formula & space group & method & lattice constant b [Å] & lattice constant c [Å] & density [g/cm³] & mean distance to the nearest neighbour [Å] & β of the conventional cell [°] & mean distance from In to its 6 nearest neighbours [Å] \\
\hline
In2GeSiO7 & Cm & PBEsol & 8.771 & 4.848 & 5.352 & 1.764 & 102.0 & 2.176 \\